Simulation summary

crystal; symmetry; case; functional; remark; excess energy over the bulk crystal (0 K) [eV/atom]; excess energy per nominal surface area (0 K) [J/m²]
Al (aluminum); #225; freestanding (111) thin film (t = 2.99 nm), 13 monolayers; PBEsol on rescaled r2SCAN geometries; not checked against measurements; 0.064; 0.96